Compound & System & Functional & Remark & Result \\
\hline
amorphous InGaZnO4 quenched at 3 K/ps & O atom (bonded to 1 In and 2 Ga; to 1 In, 2 Ga and 1 Zn without the defect; 3.37 Å from the defect) at interstitial H (charge -1; as H on metal; nearest metals Zn at 1.7 Å, In at 1.8 Å, In at 2.8 Å, Ga at 3.3 Å and Zn at 3.5 Å) & DFT (r2SCAN) & such values missed their lab check; a learned potential made the glass; usually not the lowest form at this charge & ¹⁷O NMR quadrupolar coupling parameter C_Q 5.87 MHz; quadrupole asymmetry parameter η 0.39 \\
gas-phase dissociative electron attachment e⁻ + SnCl2(PMe3) → SnCl2⁻ + PMe3 & - & r2SCAN-D4//ωB97X-D3(BJ) & not checked against measurements & thermodynamic energy threshold E_thr at 0 K -0.49 eV \\